First-principles data

Formula & Symmetry & System & Method & Remark & Result \\
\hline
Fe6Ga3AlV2 & Immm & - & r2SCAN & doubtful & density of states within about 0.4 eV of the Fermi level 0.729 states/eV per atom; spin polarisation near the Fermi level -17.93 %; shear modulus (Hill average) 69.93 GPa; Young's modulus (Hill average) 172.7 GPa; highest zone-centre vibration of the computed cell 357.6 cm⁻¹; largest spin moment on one atom 2.222 μB \\
CrRu$_{6}$Ti & P4/mmm & - & revTPSS & - & density of states within about 0.4 eV of the Fermi level 1.104 states/eV per atom \\
OS$_{8}$W$_{3}$ & Cmmm & - & HSE12s+SOC & - & density of states within about 0.4 eV of the Fermi level 0.368 states/eV per atom \\
MgLa2TlN & P4/mmm & - & PBEsol & - & density of states within about 0.4 eV of the Fermi level 0.469 states/eV per atom \\
Mo$_{2}$Se$_{5}$Te$_{3}$Ti$_{2}$ & P3m1 & +3% biaxial strain in the (0001) plane, other dimensions held & vdW-DF-cx & - & density of states within about 0.4 eV of the Fermi level 0.387 states/eV per atom; energy relative to the unstrained cell 17.66 meV/atom; mean in-plane stress, positive in tension 4.145 GPa \\
Ge$_{3}$PbSiSn$_{7}$ & P3m1 & at 1.5 GPa & LDA & - & density of states within about 0.4 eV of the Fermi level 0.068 states/eV per atom \\
Ag$_{3}$FPo & Pm$\bar{3}$m & - & PBEsol & - & density of states within about 0.4 eV of the Fermi level 0.199 states/eV per atom \\
CoMg$_{3}$Ni$_{2}$Pt$_{6}$ & C2/m & - & SOGGA & - & density of states within about 0.4 eV of the Fermi level 0.837 states/eV per atom; spin polarisation near the Fermi level -31.12 %; largest spin moment on one atom 1.827 μB; energy of mixing from MgPt2Ni and MgPt2Co in the Cmmm structure -1.632 meV/atom \\
Mg$_{3}$N$_{6}$W$_{2}$ & I4/mmm & - & HSE06 & - & density of states within about 0.4 eV of the Fermi level 0.050 states/eV per atom \\
CaIn$_{2}$Sn$_{8}$Sr & C2/m & - & r2SCAN & - & density of states within about 0.4 eV of the Fermi level 0.405 states/eV per atom; highest zone-centre vibration of the computed cell 140.9 cm⁻¹; energy of mixing from SrInSn4 and CaInSn4 in the Immm structure 3.248 meV/atom \\
AgCa$_{2}$Mg & Cmmm & - & LDA & - & density of states within about 0.4 eV of the Fermi level 0.742 states/eV per atom \\
Ti2VC2Si & P63mc & - & r2SCAN & - & density of states within about 0.4 eV of the Fermi level 0.385 states/eV per atom \\
CHfZr$_{5}$ & Cm & - & LDA & - & density of states within about 0.4 eV of the Fermi level 1.030 states/eV per atom \\
CaInSn$_{4}$ & C2/m & - & HISS & doubtful: it relaxed to a cell whose proportions differ from the given one's by over 8% & density of states within about 0.4 eV of the Fermi level 0.348 states/eV per atom \\
As$_{2}$BaCrCu & I$\bar{4}$m2 & - & PBEsol & - & density of states within about 0.4 eV of the Fermi level 0.483 states/eV per atom; spin polarisation near the Fermi level 73.67 %; largest spin moment on one atom 2.761 μB \\
N$_{3}$TaVZr & P3 & on the lattice of TaNbVN3 & r2SCAN & - & density of states within about 0.4 eV of the Fermi level 0.316 states/eV per atom \\
SrCu2Ag3 & R3m & - & r2SCAN & - & density of states within about 0.4 eV of the Fermi level 0.402 states/eV per atom; highest zone-centre vibration of the computed cell 229.2 cm⁻¹ \\
AgCu$_{2}$InSn$_{8}$ & I4/mmm & - & WC & - & density of states within about 0.4 eV of the Fermi level 0.436 states/eV per atom \\
Re3C & P-6m2 & - & vdW-DF3-opt2 & - & density of states within about 0.4 eV of the Fermi level 0.440 states/eV per atom \\
BiScSe & P4/nmm & - & PBEsol & - & density of states within about 0.4 eV of the Fermi level 0.471 states/eV per atom; highest zone-centre vibration of the computed cell 238.7 cm⁻¹ \\
SrCo3AlGa & P63/mmc & - & HSE06 & - & density of states within about 0.4 eV of the Fermi level 0.288 states/eV per atom; spin polarisation near the Fermi level 51.38 %; largest spin moment on one atom 1.873 μB \\
BGaNSb & Cm & - & HSE06 & - & density of states within about 0.4 eV of the Fermi level 0.080 states/eV per atom \\
delta-Al$_{3}$Ni$_{2}$ & - & - & r2SCAN & - & density of states within about 0.4 eV of the Fermi level 0.261 states/eV per atom; highest zone-centre vibration of the computed cell 389.1 cm⁻¹ \\
HfZrMg10 & C2/m & - & HSE06 & - & density of states within about 0.4 eV of the Fermi level 0.500 states/eV per atom; highest zone-centre vibration of the computed cell 274.0 cm⁻¹; energy of mixing from HfMg5 and ZrMg5 in the Cmmm structure 0.239 meV/atom \\
SrMg6In2 & P4/mmm & - & PBEsol & - & density of states within about 0.4 eV of the Fermi level 0.421 states/eV per atom; highest zone-centre vibration of the computed cell 242.1 cm⁻¹ \\
Ir$_{2}$O$_{8}$RuV & Immm & - & MN15-L & doubtful: the cells may be in different spin or electronic states, so their differences needn't come from the stated change & density of states within about 0.4 eV of the Fermi level 0.403 states/eV per atom \\
Al$_{3}$Cu$_{6}$Mo$_{2}$Ta & Cmmm & - & HSE06 & - & density of states within about 0.4 eV of the Fermi level 0.283 states/eV per atom; energy of mixing from TaCu2Al and MoCu2Al in the P4/mmm structure -19.42 meV/atom \\
CSc$_{3}$Zn & Pm$\bar{3}$m & - & HSEsol & - & density of states within about 0.4 eV of the Fermi level 0.678 states/eV per atom; highest zone-centre vibration of the computed cell 517.3 cm⁻¹ \\
Nb$_{2}$Ru & Fmmm & - & r2SCAN & - & density of states within about 0.4 eV of the Fermi level 0.852 states/eV per atom \\
Al$_{3}$AsN$_{2}$ & P3m1 & - & HSE06 & - & density of states within about 0.4 eV of the Fermi level 0.067 states/eV per atom \\
SnGeTe3 & P-31m & - & HSE12 & - & density of states within about 0.4 eV of the Fermi level 0.262 states/eV per atom \\
Al2PN & P4/mmm & - & HSE06 & - & density of states within about 0.4 eV of the Fermi level 0.117 states/eV per atom; highest zone-centre vibration of the computed cell 560.9 cm⁻¹ \\